Calculated properties

PBEsol on HSE06 geometries predicts that C on O's site next to La on Zr's site in monoclinic ZrO2 (space group P21/c) (charge 0, spin 1/2, on the O site with 4 Zr at a mean 2.21 Å, about C1 symmetry, nucleus: Zr with 6 O at 2.02 to 2.39 Å and 1 C at 2.15 Å, 2.15 Å from the atom with the most spin) has a quadrupole coupling eQVzz/h of ⁹¹Zr of -57.9 MHz and a net spin on the atom (in its Voronoi cell) of 0.014 electrons.
PBEsol on HSE06 geometries predicts that the lanthanum-fluorine pair (La_Hf–F_O) in ordered Hf0.5Zr0.5O2 (space group Pc, No. 7) (polar orthorhombic phase, Hf and Zr in alternate (001) planes, charge +1, spin 1/2, on the O site with 1 Hf and 2 Zr at a mean 2.11 Å, about C1 symmetry, nucleus: Zr with 7 O at 2.02 to 2.29 Å, 4.02 Å from the atom with the most spin) (remark: a lower, rearranged state exists) has a quadrupole coupling eQVzz/h of ⁹¹Zr of 23.3 MHz and a net spin on the atom (in its Voronoi cell) of 0.009 electrons.